Calculated properties

## ordered GdCuGe0.5Sn0.5 (P-6m2)
SevenNet-l3i5 (machine-learned potential) results
remark: without LO-TO splitting
highest optical phonon frequency at Γ: 221 1/cm

## BSi2Bi (I-42d)
GGA-PBEsol results
remark: without LO-TO splitting
highest optical phonon frequency at Γ: 694 1/cm